DFT results

According to DFT-r2SCAN, TiNb2Co6Ga3 (Immm, No. 71) has an average volume per atom of 12.7 Å³ per atom.
According to SevenNet-0 (machine-learned potential), zirconium orthogermanate (C2/m, No. 12) has a VRH shear modulus G of 38.25 GPa, an aggregate Young's modulus Y (VRH) of 104.3 GPa, a Poisson's ratio (Voigt–Reuss–Hill average) of 0.364, a longitudinal sound speed in the polycrystalline material of 6.188 km/s, a v_t (polycrystal) of 2.865 km/s and an elastic-constant Debye temperature T_D of 403.2 K.
According to DFT-PBEsol, Ge4S2SeTe (Cm, No. 8) (external pressure of 0.5 GPa) has a calculated energy band gap of 0.16 eV.
At the DFT-PBEsol level, MgH4O2Cl2 (C2/m, No. 12) shows a lowest ω_opt(Γ) (< 0 if imaginary) of 46.85 cm^-1, a direction-averaged optical dielectric constant of 2.607 and a directionally averaged long-wavelength refractive index of 1.615.
According to rSCAN, TiMoWAl (P4mm, No. 99) has an average volume per atom of 15.7 Å³ per atom.
According to r²SCAN-L, V7Cr (I4/mmm, No. 139) (+1.5% isotropic strain within the (001) plane) has a near-Fermi-level density of states (DOS, window half-width ≈ 0.2 eV) of 1.667 states/eV per atom, a ΔE vs. the undeformed cell of 4.948 meV per atom and an avg. in-plane stress (+ = tension) of 3.932 GPa.
At the MACE-MPA-0 (machine-learned potential) level, Ge4Si (I4/mmm, No. 139) shows a formation enthalpy of 0.34 eV atom⁻¹.
According to BEEF-vdW, Au2P2Se3S (P1, No. 1) has a near-Fermi-level density of states (DOS, window half-width ≈ 0.2 eV) of 0.176 states/eV per atom.